DFT results

1. SiGeO4 (Cmmm), (010) surface, 15.5 Å film: PBEsol (remark: doubtful: it includes the strain energy of another functional's geometry) surface energy 1.15 J/m2
2. orthorhombic InAl2SbAs2 (Imm2, #44), (100) facet, 6.3 Å film: r²SCAN surface energy 0.69 J/m2
3. AgInS2 (Pna21), (010) surface, 12.3 Å film: SCAN (remark: doubtful: it includes the strain energy of another functional's geometry) surface energy 0.42 J/m2
4. L12 AuCu3 (Pm-3m, #221), (111) facet, 4.4 Å film: PBE+D3(BJ) (remark: doubtful: it includes the strain energy of another functional's geometry) surface energy 1.79 J/m2
5. WMoN2 (P3m1), (11-20) surface, 5.8 Å film: PET-OMAD-S (machine-learned potential) surface energy 1.59 J/m2
6. tetragonal nickel boride (Ni2B) (I4/mcm, #140), (100) facet, 5.0 Å film: PBEsol (remark: doubtful: it includes the strain energy of another functional's geometry) surface energy 3.04 J/m2
7. rhombohedral ordered Hg0.5Zn0.5Se0.5Te0.5 (R3m, #160), (11-20) facet, 8.5 Å film: PET-OMAD-S (machine-learned potential) surface energy 0.11 J/m2
8. orthorhombic indium gallium aluminum arsenide (InGaAlAs3) (Imm2, #44), (100) facet, 8.2 Å film: PET-OMAD-S (machine-learned potential) surface energy 0.63 J/m2
9. monoclinic barium lanthanum niobium oxide (Ba2LaNbO6) (C2/m, #12), (010) facet, 9.2 Å film: SevenNet-l3i5+D3(BJ) (machine-learned potential) surface energy 1.28 J/m2
10. orthorhombic yttrium aluminum nitride (YAl2N3) (Cmc21, #36), (110) facet, 5.0 Å film: PBEsol surface energy 1.68 J/m2
11. orthorhombic platinum germanide (PtGe2) (Pnnm, #58), (010) facet, 6.2 Å film: PBEsol surface energy 1.24 J/m2
12. sodium chloride (NaCl), (110) facet, 11.9 Å film: PBEsol surface energy 0.35 J/m2; vs expt.: NaCl (Fm-3m): surface energy 0.3 J/m² (in air, splitting)